Calculated properties

- clean Si(100)-p(2×2) surface with asymmetric dimers, C atom (bonded to O and Cr, and to Si of the surface) of intact adsorbed Cr(CO)6, areal coverage of 0.85 per square nanometer: r²SCAN ΔSCF on r²SCAN+rVV10 geometries (remark: not checked against measurements) initial-state part of the C 1s shift (relative to C bonded to O and Cr in gaseous Cr(CO)6) -0.06 eV